Simulation summary

process GeCl(OH)3(g) + e⁻ → Ge(OH)3(g) + Cl⁺(g) + 2e⁻
functional: r²SCAN-D4//ωB97X-D3(BJ)
remark: not checked against measurements
thermochemical threshold energy at 0 K: 17.05 eV

amorphous oxide with a metal composition of In:Ga:Zn = 1:3:6, O atom (bonded to 1 In and 2 Zn; 3.46 Å from the defect) at an O vacancy (charge 0; the missing O was bonded to 2 In, 1 Ga and 1 Zn; nearest metals Zn at 1.8 Å, In at 1.8 Å, Ga at 2.3 Å, In at 2.6 Å and Zn at 3.3 Å)
functional: DFT (r2SCAN)
remark: such values missed their lab check; a learned potential made the glass; it may ionize in a larger cell; the sign means little, as η is near 1
quadrupole coupling C_Q of ¹⁷O: -4.98 MHz
field-gradient asymmetry η: 0.96

gallium zinc oxide (amorphous, 1 Ga per 5 Zn), Zn atom (bonded to 4 O; 2.80 Å from the defect) at interstitial H (charge +1; as a hydroxyl; nearest metals Zn at 2.4 Å, Zn at 2.6 Å, Zn at 2.6 Å, Zn at 2.6 Å and Zn at 2.7 Å)
functional: LAK on r²SCAN geometries
remark: such values missed their lab check; a learned potential made the glass; the sign means little, as η is near 1
quadrupole coupling C_Q of ⁶⁷Zn: 17.8 MHz

the aqueous oxidation of the Si-H bond of Si(SiH3)(SnH3)(OH)-H (a cluster model of SiGeSn) by HO2⁻, 3 further explicit waters, etchant at 1 mol/L, multistep oxidation
functional: ωB97M-V/SMD//B3LYP-D4
remark: this method missed its lab check; the change with temperature is unreliable; probably too high, as this functional overestimates saddles with a long O-O bond
Gibbs energy barrier at 80 °C (largest rise from the reactants or any minimum reached first): 73.1 kJ/mol
log10 of the Eyring rate per bond in s⁻¹ (80 °C, 1 mol/L of etchant): 2.1

4H-SiC (P63mc), W on Si's site, 4H polytype, charge -1, spin 3/2, on the hexagonal site of Si, about C3v symmetry, nucleus: Si with 4 C at 1.85 to 1.90 Å, 3.13 Å from the atom with the most spin, mean of 3 alike
functional: PBEsol on HSE06 geometries
remark: a mean over unlike nuclei or directions
net spin on the atom (in its Voronoi cell): 0.041 electrons

H-covered Si(001)-2×1 with unrebonded SB steps, reaction Si2H6(g) + H* → SiH3* + SiH4(g) (exchange with a surface group; the molecule's Si atom gives one of its own H atoms to the leaving group, and takes the surface's) at a surface Si atom at a step's edge, A = 4.73 nm² per surface cell
functional: transition-state theory on ωB97M-V//r²SCAN+rVV10 with a CCSD(T) cluster correction
remark: not checked against measurements
log10 of the rate constant of crossing the barrier in s⁻¹ (from the adsorbed state, 800 °C): 3.3
log10 of the rate constant of crossing the barrier in s⁻¹ (from the adsorbed state, 1000 °C): 4.7

Ta at the coincidence interface of Mo(110) with Ta-terminated WC-type TaN(0001), one solute atom per 1.05 nm², matched at 15:14 surface cells, rotated by 0.4°, TaN strained by 1.4% and -0.7%
functional: DFT (r2SCAN)
remark: not checked against measurements; an idealized interface, with no sites tried inside the TaN
segregation energy from a substitutional site in bulk Mo (negative if bound) (most stable site): 0.04 eV

gas-phase fragmentation of precursor ion SiCl(SH)⁺ to product ion SiCl⁺ and neutral SH
functional: ωB97M-V//ωB97X-D3(BJ)
remark: not checked against measurements
dissociation energy at 0 K: 1.73 eV

amorphous oxide with a metal composition of In:Ga:Zn = 10:1:1, In atom (bonded to 6 O at 2.10 to 2.32 Å) (the higher in coupling of 2 such), defect-free, melt-quenched sample 2
functional: r²SCAN with semicore states
remark: such values missed their lab check, which had only other elements; a learned potential made the glass
quadrupole coupling C_Q of ¹¹⁵In: 150 MHz

gaseous ReO(OH), name: hydroxooxorhenium
functional: binary-encounter-Bethe (BEB) theory on Hartree-Fock orbitals with an ωB97M-V threshold
remark: not checked against measurements; Hartree-Fock's electronic state may differ from DFT's
peak total electron-impact ionization cross section: 7.95 Å²
electron energy at the peak of the ionization cross section: 84 eV

m-HfO2, Tc on Hf's site, net spin 1 μB at charge -2 and 0 μB at charge -3
functional: hybrid DFT (HSE06)
remark: one charge is never the lowest (negative U); a lower electronic state was found; one vibration describes it poorly; such values missed their lab check
Huang Rhys factor (charge -2, from the geometry of charge -3): 56
effective phonon energy (charge -2, along the -2/-3 configuration coordinate): 22 meV
Huang Rhys factor (charge -3, from the geometry of charge -2): 47
effective phonon energy (charge -3, along the -2/-3 configuration coordinate): 24 meV

Ir (Fm-3m, #225), free-standing [111] nanowire (d = 0.81 nm), 24 atoms per period
functional: PBEsol + non-self-consistent spin-orbit coupling on rescaled r²SCAN geometries
remark: functionals differ widely on its moments
density of states at the Fermi level: 1.56 states/(eV atom)

amorphous InGaZnO4 with a low mass density of 4.75 g cm⁻³, Zn atom (bonded to 4 O at 1.92 to 2.10 Å), defect-free, melt-quenched sample 1
functional: r²SCAN with semicore states
remark: such values missed their lab check; a learned potential made the glass
quadrupole coupling C_Q of ⁶⁷Zn: 23.7 MHz

clean Ru(0001), surface Ru atom (bonded to 9 Ru, and to O of the adsorbate; level with the adsorbate-free surface's top heavy atom) beside intact adsorbed SiMe3(OH), areal coverage of 0.99 per square nanometer
functional: r²SCAN on r²SCAN+rVV10 geometries
Bader charge of Ru (ground state): 0.12 e
Bader charge of Ru (with the core hole, counting its charge): -0.16 e

t-phase HfO2 (space group P42/nmc) with 6.25 cation% In and 6.25 cation% Ta, zero pressure, one Hf28In2Ta2O64 SQS
functional: r²SCAN+rVV10
remark: this method missed its lab check; the tetragonal cell is distorted, and is tetragonal only on average
mean static permittivity (at fixed strain): 54.5
lowest principal static permittivity (at fixed strain): 17.9
middle principal static permittivity (at fixed strain): 61.6
highest principal static permittivity (at fixed strain): 83.8

Cu(111) slab with adsorbed atomic Cl
functional: optB88-vdW//rev-vdW-DF2
remark: the same calculation in rev-vdW-DF2 missed its lab check on binding energies
harmonic free energy of adsorption at 10 Pa (200 °C): -2.35 eV
harmonic free energy of adsorption at 10 Pa (300 °C): -2.15 eV
harmonic free energy of adsorption at 10 Pa (400 °C): -1.95 eV

pristine β-Si3N4(0001), C atom (bonded to H and 2 C, and to N of the surface; C-C 1.46 to 1.57 Å, C-surface N 1.54 Å) of intact adsorbed aniline, areal coverage of 0.67 per square nanometer
functional: r²SCAN ΔSCF on r²SCAN+rVV10 geometries
remark: not checked against measurements; the surface is metastable, as it has a lower form
core-level C 1s binding-energy shift (relative to C bonded to H and 2 C in gaseous aniline, 1.39 and 1.40 Å from its heavy neighbours): 2.22 eV
initial-state part of the C 1s shift (relative to C bonded to H and 2 C in gaseous aniline, 1.39 and 1.40 Å from its heavy neighbours): 3.31 eV
final-state (screening) part of the C 1s shift (relative to C bonded to H and 2 C in gaseous aniline, 1.39 and 1.40 Å from its heavy neighbours): -1.09 eV

rutile TiO2 with 1 Al for Ti and 1 F for O in 8 formula units, lowest arrangement found, (101) film clamped to the lattice of SnO2, space group P1
functional: DFT (PBEsol)
remark: not checked against measurements; for one orientation of the dopants
lowest zone-center optical phonon (24-atom cell, no LO-TO splitting): 59 cm-1
highest zone-center optical phonon (24-atom cell, no LO-TO splitting): 792 cm-1

Nb (Im-3m), H trapped at a vacancy, H next to 5 Nb
functional: RPBE on rescaled r²SCAN geometries
binding energy of interstitial H to the vacancy (positive if they attract, without zero-point energy): 0.31 eV
binding energy of interstitial H to the vacancy (positive if they attract, with zero-point energy from r2SCAN): 0.39 eV

clean W(110), reaction MoOCl4 → MoOCl3* + Cl* at a full inhibitor layer of butanethiol (bound by BuSH → C4H9* + S* + ½ H2; 2.7 per nm²), A = 1.48 nm² per cell
functional: rev-vdW-DF2//r²SCAN+rVV10
remark: not checked against measurements; the inhibitors move aside, over an unknown barrier
reaction energy (from the separated reactants to the adsorbed products): -2.82 eV

H-transfer step from adsorbed N2H4 to the Mo(321) surface, N2H4* → NH2NH* + H*
functional: optB88-vdW//rev-vdW-DF2
remark: the same calculation in rev-vdW-DF2 missed its lab check
activation barrier from the adsorbed reactant: 0.66 eV
energy of the transition state relative to the gas-phase reactant: -1.20 eV

gas-phase dissociative ionization e⁻ + GeH3(OiPr) → GeH3 + OiPr⁺ (rearranged) + 2 e⁻
functional: B2GP-PLYP-D3(BJ)//ωB97X-D3(BJ)
remark: not checked against measurements
thermochemical threshold energy at 0 K: 9.42 eV

sphalerite ZnSe, substitutional Mg impurity at the Zn site (MgZn), neutral point defects, number density 1·10²⁰ cm⁻³
functional: HSE06 (partly with r²SCAN force constants) + T-matrix and Boltzmann transport
remark: the same calculation in r2SCAN missed its lab check
lattice thermal conductivity at 300 K (free paths limited by boundaries to 20 nm): 4.00 W/(m K)
lattice thermal conductivity at 300 K (free paths limited by boundaries to 100 nm): 7.81 W/(m K)
lattice thermal conductivity at 300 K (free paths limited by boundaries to 1000 nm): 12.7 W/(m K)

dissociation of adsorbed NH2 into adsorbed NH and H on Mo/N-terminated β-Mo2N(001)
functional: RPBE//rev-vdW-DF2
activation barrier from the adsorbed reactant: 1.25 eV